Computed values

formula, space group, system, theory, remark, result
Pd2Ru2GeSi, P-6m2, -, GGA-PBEsol, -, density of electronic states g(E) within roughly 0.2 eV on either side of the Fermi level 0.721 states/eV per atom
CoCu2Ni, #44, +1.5% uniaxial strain along [001], GGA-PBEsol, -, density of electronic states g(E) within roughly 0.2 eV on either side of the Fermi level 1.088 states/eV per atom; mean carrier speed at the Fermi energy 2.460 10⁵ m/s; spin polarization near E_F -66.40 %; maximum atom-resolved spin moment 1.570 μB; strain energy per atom 1.733 meV per atom; uniaxial stress (tension positive) 3.421 GPa
FeLiS2, #164, -, GGA-PBEsol, -, density of electronic states g(E) within roughly 0.2 eV on either side of the Fermi level 0.851 states/eV per atom; mean carrier speed at the Fermi energy 1.352 10⁵ m/s; spin polarization near E_F -89.37 %; maximum atom-resolved spin moment 0.862 μB
ZrTaNb2N4, P3m1, -, r²SCAN, -, density of electronic states g(E) within roughly 0.2 eV on either side of the Fermi level 0.215 states/eV per atom
MgAl, R-3m, -, DFT-LDA, -, density of electronic states g(E) within roughly 0.2 eV on either side of the Fermi level 0.415 states/eV per atom; mean carrier speed at the Fermi energy 11.84 10⁵ m/s
AgBr2F2Sb, #99, -, PBE+D3(BJ), -, density of electronic states g(E) within roughly 0.2 eV on either side of the Fermi level 0.090 states/eV per atom
TaW2N3, R32, on the lattice of TaNb2N3, GGA-PBE, -, density of electronic states g(E) within roughly 0.2 eV on either side of the Fermi level 0.493 states/eV per atom
S2Ti, #164, "+3% biaxial strain in the (0001) plane, other dimensions held", GGA-PBE, doubtful, density of electronic states g(E) within roughly 0.2 eV on either side of the Fermi level 0.136 states/eV per atom